According to PET-OMat-S+D3(BJ) (machine-learned potential), Mg2Hg4S2TeSe3 in P1 has a Voigt–Reuss–Hill shear modulus of 13.56 GPa, a Young's modulus (Voigt–Reuss–Hill average) of 37.18 GPa, a maximum phonon frequency at Γ (simulation cell) of 352.1 1/cm, an enthalpy of mixing ΔH_mix from the Cm end members MgHg2STe2 and MgHg2SSe2 of -3.223 meV/atom, a VRH Poisson's ratio of 0.371 and an aggregate compressional wave velocity VP of 3.223 km s⁻¹.

At the MACE-MPA-0 (machine-learned potential) level, Ru2Ni3Al3Si2 in Amm2 shows a Voigt–Reuss–Hill shear modulus of 83.03 GPa, a Young's modulus (Voigt–Reuss–Hill average) of 219.5 GPa, a maximum phonon frequency at Γ (simulation cell) of 374.0 1/cm, a VRH Poisson's ratio of 0.322, an aggregate compressional wave velocity VP of 6.724 km s⁻¹ and a polycrystalline transverse sound velocity of 3.445 km s⁻¹.

At the PET-OMat-S (machine-learned potential) level, Ba3NiRu2Ir3As6 in F222 shows a Voigt–Reuss–Hill shear modulus of 36.52 GPa, a Young's modulus (Voigt–Reuss–Hill average) of 94.48 GPa, a maximum phonon frequency at Γ (simulation cell) of 256.8 1/cm, an enthalpy of mixing ΔH_mix from the I-4m2 end members BaRuIrAs2 and BaNiIrAs2 of -3.493 meV/atom, a VRH Poisson's ratio of 0.294 and an aggregate compressional wave velocity VP of 3.800 km s⁻¹.

According to PET-MAD-S 1.6 (machine-learned potential), BaAg2Zn2 in I4/mmm has a Voigt–Reuss–Hill shear modulus of 16.91 GPa, a Young's modulus (Voigt–Reuss–Hill average) of 45.03 GPa, a C11 of 78.28 GPa, a C12 of 18.73 GPa, a C13 of 37.09 GPa and a C33 of 59.27 GPa.

According to DFT-r2SCAN, RuAgCu2 in P3m1 (remark: doubtful) has a Voigt–Reuss–Hill shear modulus of 58.26 GPa, a Young's modulus (Voigt–Reuss–Hill average) of 156.2 GPa, a C11 of 273.2 GPa, a C12 of 142.1 GPa, a C13 of 97.47 GPa and a C33 of 256.9 GPa.

At the DFT-PBEsol level, Al2B5N7 in C2 shows a Voigt–Reuss–Hill shear modulus of 230.9 GPa, a Young's modulus (Voigt–Reuss–Hill average) of 553.8 GPa, a VRH Poisson's ratio of 0.199 and a Vickers hardness (empirical model) of 34.87 GPa.

At the MACE-MPA-0 (machine-learned potential) level, Hf2PdP2 in P63/mmc shows a Voigt–Reuss–Hill shear modulus of 49.91 GPa, a Young's modulus (Voigt–Reuss–Hill average) of 137.2 GPa, a C11 of 256.3 GPa, a C12 of 197.3 GPa, a C13 of 145.1 GPa and a C33 of 198.4 GPa.

According to DFT-PBEsol, ZnCdV2O7 in C2 has a Voigt–Reuss–Hill shear modulus of 23.95 GPa, a Young's modulus (Voigt–Reuss–Hill average) of 66.65 GPa, a maximum phonon frequency at Γ (simulation cell) of 902.9 1/cm, a VRH Poisson's ratio of 0.391, an aggregate compressional wave velocity VP of 5.422 km s⁻¹ and a polycrystalline transverse sound velocity of 2.290 km s⁻¹.

According to PET-OMAD-S (machine-learned potential), V11Pt in Immm has a Voigt–Reuss–Hill shear modulus of 41.14 GPa, a Young's modulus (Voigt–Reuss–Hill average) of 114.9 GPa, a VRH Poisson's ratio of 0.396, an aggregate compressional wave velocity VP of 5.459 km s⁻¹, a polycrystalline transverse sound velocity of 2.262 km s⁻¹ and a Debye temperature from elastic constants of 324.1 K.

At the rVV10 level, ZrP2O6F2 in P-3m1 shows a Voigt–Reuss–Hill shear modulus of 29.31 GPa, a Young's modulus (Voigt–Reuss–Hill average) of 69.90 GPa, a C11 of 162.6 GPa, a C12 of 54.59 GPa and a C13 of 18.54 GPa.

According to PET-OMat-S (machine-learned potential), ordered PbS0.5Se0.5 in Cmmm has a Voigt–Reuss–Hill shear modulus of 24.38 GPa, a Young's modulus (Voigt–Reuss–Hill average) of 62.60 GPa and a VRH Poisson's ratio of 0.284.

At the PET-MAD-S 1.6 (machine-learned potential) level, Au2Cu3 in R-3m shows a Voigt–Reuss–Hill shear modulus of 34.04 GPa, a Young's modulus (Voigt–Reuss–Hill average) of 93.18 GPa, a C11 of 170.8 GPa, a C12 of 95.74 GPa, a C13 of 79.75 GPa and a C33 of 212.6 GPa.

According to SevenNet-0 (machine-learned potential), Ag3Cu in P4/nmm has a Voigt–Reuss–Hill shear modulus of 17.37 GPa, a Young's modulus (Voigt–Reuss–Hill average) of 49.09 GPa, a C11 of 115.7 GPa, a C12 of 77.47 GPa, a C13 of 89.03 GPa and a C33 of 104.0 GPa.

According to SevenNet-l3i5 (machine-learned potential), Rb4Au2O in C2/m has a Voigt–Reuss–Hill shear modulus of 6.69 GPa, a Young's modulus (Voigt–Reuss–Hill average) of 17.00 GPa, a VRH Poisson's ratio of 0.270, an aggregate compressional wave velocity VP of 2.058 km s⁻¹, a polycrystalline transverse sound velocity of 1.154 km s⁻¹ and a Debye temperature from elastic constants of 116.4 K.

At the PET-MAD-S 1.6 (machine-learned potential) level, ordered RbGaSe1.5S0.5 in P1 shows a Voigt–Reuss–Hill shear modulus of 8.32 GPa, a Young's modulus (Voigt–Reuss–Hill average) of 21.22 GPa, a maximum phonon frequency at Γ (simulation cell) of 354.5 1/cm, a VRH Poisson's ratio of 0.275, an aggregate compressional wave velocity VP of 2.643 km s⁻¹ and a polycrystalline transverse sound velocity of 1.472 km s⁻¹.

At the MACE-MPA-0 (machine-learned potential) level, BaCa2Mg2In2 in R-3m shows a Voigt–Reuss–Hill shear modulus of 17.41 GPa, a Young's modulus (Voigt–Reuss–Hill average) of 42.44 GPa, a C11 of 53.89 GPa, a C12 of 13.34 GPa, a C13 of 15.33 GPa and a C33 of 34.76 GPa.